First-principles data

With MS-B86bl, we obtain for orthorhombic Cu₂InRh (Pmm2, orthorhombic) (cell parameters taken from RhAgCu₂) a density of states within about 0.2 eV of the Fermi energy of 0.452 states/eV per atom. With r2SCAN, we obtain for tetragonal Cd₂Hg₂S₂TeSe (P4/mmm, tetragonal) a density of states within about 0.2 eV of the Fermi energy of 0.266 states/eV per atom. Calculations on orthorhombic Al₂Pt₃Mg₃ (Immm, orthorhombic) (cell parameters taken from Mg₃Pt₃Zn₂) with PBEsol yield a density of states within about 0.2 eV of the Fermi energy of 0.343 states/eV per atom. Calculations on tetragonal Nb₅Se₄ (I4/m, tetragonal) ((110) biaxial strain, ε = +2%) with GFN1-xTB (tight binding) yield a density of states within about 0.2 eV of the Fermi energy of 1.647 states/eV per atom. With PBEsol, we obtain for hexagonal MoMnP₂ (P6₃/mmc, hexagonal) a density of states within about 0.2 eV of the Fermi energy of 0.492 states/eV per atom, a polycrystalline shear modulus in the Voigt-Reuss-Hill approximation of 131.7 GPa, a Young's modulus (Voigt–Reuss–Hill average) of 325.6 GPa, a stiffness matrix element C11 of 316.2 GPa, a stiffness matrix element C12 of 114.7 GPa and a stiffness matrix element C13 of 154.7 GPa. With r2SCAN, we obtain for trigonal AgRh₃Ir₂ (P3m1, trigonal) a density of states within about 0.2 eV of the Fermi energy of 1.240 states/eV per atom. With mTASK, we obtain for rhombohedral SnAg₅ (R32, rhombohedral) a density of states within about 0.2 eV of the Fermi energy of 0.249 states/eV per atom. With HSEsol, we obtain for Lu2BiO2 (I4/mmm) a density of states within about 0.2 eV of the Fermi energy of 0.090 states/eV per atom. With WC, we obtain for cubic ZrTe (Fm3̄m, cubic) a density of states within about 0.2 eV of the Fermi energy of 1.048 states/eV per atom and an average v_F of 5.830 10⁵ m/s. With r2SCAN, we obtain for Y3Pd3CdPb2 (Amm2) (on the lattice of Y3Pd3Zn2Cd) a density of states within about 0.2 eV of the Fermi energy of 0.600 states/eV per atom. With r2SCAN, we obtain for tetragonal WY₂ (I4/mmm, tetragonal) a density of states within about 0.2 eV of the Fermi energy of 1.452 states/eV per atom and an average v_F of 3.412 10⁵ m/s. Calculations on trigonal Sn₂Li₂YCa (P3̄m1, trigonal) with r²SCAN+SOC yield a density of states within about 0.2 eV of the Fermi energy of 0.416 states/eV per atom. Calculations on cubic PbCu₇ (Fm3̄m, cubic) with WC yield a density of states within about 0.2 eV of the Fermi energy of 0.303 states/eV per atom. Calculations on rhombohedral VHfAl₂N₄ (R3m, rhombohedral) with AM05 yield a density of states within about 0.2 eV of the Fermi energy of 0.217 states/eV per atom. With r2SCAN, we obtain for rhombohedral V₂HfC₂ (R3̄m, rhombohedral) a density of states within about 0.2 eV of the Fermi energy of 0.381 states/eV per atom. With BEEF-vdW, we obtain for trigonal Sn₄MoC₅ (P3m1, trigonal) a density of states within about 0.2 eV of the Fermi energy of 0.319 states/eV per atom.